Calculated properties

WC run on ZrRhAu (I4mm), (100) surface, 8.5 Å film finished: density of states N(E) averaged over approximately EF ± 0.2 eV = 0.625 states/eV per atom
GGA-PBEsol run on intermetallic HfAgCuIn, (110) film, roughly 14 Å in thickness, outermost Ag sites occupied by Li (remark: doubtful) finished: density of states N(E) averaged over approximately EF ± 0.2 eV = 0.473 states/eV per atom
BEEF-vdW run on scandium carbide Sc₂C (#166) finished: density of states N(E) averaged over approximately EF ± 0.2 eV = 0.821 states/eV per atom, mean Fermi velocity ⟨vF⟩ = 1.761 10⁵ m/s
r²SCAN run on intermetallic CoCu₃Al₆ (#156) finished: density of states N(E) averaged over approximately EF ± 0.2 eV = 0.175 states/eV per atom
r²SCAN run on Ni₂LaGeSb (#129), (110) surface, 8.6 Å thick finished: density of states N(E) averaged over approximately EF ± 0.2 eV = 0.654 states/eV per atom
r²SCAN run on ζ-V₄C₃, (112̄0) surface, 4.3 Å thick finished: density of states N(E) averaged over approximately EF ± 0.2 eV = 0.624 states/eV per atom
r²SCAN run on intermetallic Ni₃Sn (#59), (001) surface, 9.0 Å thick finished: density of states N(E) averaged over approximately EF ± 0.2 eV = 0.945 states/eV per atom
DFT-LDA run on NaRhF6 (Fm-3m) finished: density of states N(E) averaged over approximately EF ± 0.2 eV = 0.914 states/eV per atom, near-EF spin polarization = -99.89 %, maximum spin magnetic moment on a single atom = 1.115 Bohr magnetons
GGA-PBEsol run on intermetallic YGa₃ (#221), (111) surface, 12.2 Å thick finished: density of states N(E) averaged over approximately EF ± 0.2 eV = 0.364 states/eV per atom
HISS run on SrAu2ZnSn (I-4m2), (100) surface, 8.8 Å film finished: density of states N(E) averaged over approximately EF ± 0.2 eV = 0.332 states/eV per atom
r²SCAN run on hafnium cobalt nickel silicide Hf₃Co₂NiSi₃ (#156), (112̄0) surface, 3.9 Å thick finished: density of states N(E) averaged over approximately EF ± 0.2 eV = 0.636 states/eV per atom
rev-vdW-DF2 run on 1T-TiTe2 (P-3m1), sheet, 3 layers finished: density of states N(E) averaged over approximately EF ± 0.2 eV = 0.496 states/eV per atom
r²SCAN run on intermetallic Mg₂Au₉ (#12), (001) surface, 18.7 Å thick finished: density of states N(E) averaged over approximately EF ± 0.2 eV = 0.269 states/eV per atom
mBEEF run on magnesium hafnium sulfide MgHf₂S₄ (#12), (001) surface, 5.5 Å thick finished: density of states N(E) averaged over approximately EF ± 0.2 eV = 0.654 states/eV per atom
r2SCAN+SOC run on hafnium zirconium nitride HfZr₅N₅ (#12), (100) surface, 14.5 Å thick finished: density of states N(E) averaged over approximately EF ± 0.2 eV = 0.429 states/eV per atom
HSE run on intermetallic Mg₂Ir₃Zn₆, (100) film, approximately 9 Å thick, indexed in the ordered unit cell, with In on the outermost Mg sites finished: density of states N(E) averaged over approximately EF ± 0.2 eV = 0.352 states/eV per atom
optB88-vdW run on Zr3PdAu2Zn3 (P-62m) finished: density of states N(E) averaged over approximately EF ± 0.2 eV = 0.590 states/eV per atom
GGA-PBEsol run on Ti2V2C3N (R-3m), (11-20) surface, 5.9 Å film finished: density of states N(E) averaged over approximately EF ± 0.2 eV = 0.495 states/eV per atom
r2SCAN+D3(BJ)-ATM run on CaGa4 (I4/mmm) finished: density of states N(E) averaged over approximately EF ± 0.2 eV = 0.173 states/eV per atom
r²SCAN run on intermetallic TaAl (#194) finished: density of states N(E) averaged over approximately EF ± 0.2 eV = 0.427 states/eV per atom, mean Fermi velocity ⟨vF⟩ = 6.305 10⁵ m/s
GGA-PBEsol run on Sc₆GeSe₂S₃ (#12), (010) surface, 16.8 Å thick finished: density of states N(E) averaged over approximately EF ± 0.2 eV = 0.499 states/eV per atom
HISS run on potassium aluminum fluoride K₂AlF₆ (#164), (112̄0) surface, 11.2 Å thick (remark: doubtful: a missing or small moment may come from starting with too little spin, or none) finished: density of states N(E) averaged over approximately EF ± 0.2 eV = 0.468 states/eV per atom
DFT-LDA run on lanthanum yttrium selenide La₄YSe₅ (#139), (110) surface, 8.9 Å thick finished: density of states N(E) averaged over approximately EF ± 0.2 eV = 0.479 states/eV per atom
DFT-LDA run on yttrium scandium selenide YScSe₂ (#164), (112̄0) surface, 9.5 Å thick finished: density of states N(E) averaged over approximately EF ± 0.2 eV = 0.876 states/eV per atom